| formula | symmetry | case | functional | calculated bandgap energy [eV] |
|---|---|---|---|---|
| Cd2SiS4 | I-42m | +1% uniaxial strain along [100] | HSE06 hybrid DFT | 3.17 |